Calculated properties

one-shot HSE06 on r2SCAN+rVV10 orbitals and geometries run on substrate-free Hf0.5Zr0.5O2 film 5 cation layers thick, cut parallel to the (101) plane of the tetragonal P42/nmc crystal, orientation given in the axes of a 3.6 × 3.6 × 5.2 Å cell, Hf planes alternating with Zr planes, 2 H2O per surface, in-plane cell area 45 Å² (remark: not checked against measurements; it may have no barrier to the lower form; sensitive to the arrangement of H; only metastable; the k-mesh can miss a band edge) finished: lower-vacuum-level-side electron affinity = 1.52 eV